Calculated properties

| Crystal | Symmetry | Functional | Monolayer strain on release from the crystal [%] | Interlayer d-spacing of the bulk [Å] | Shortest distance between atoms in adjacent layers [Å] |
|---|---|---|---|---|---|
| Pu2Ti2O5Te2 | I4/mmm | r2SCAN+rVV10 | -0.4 | 12.78 | 3.83 |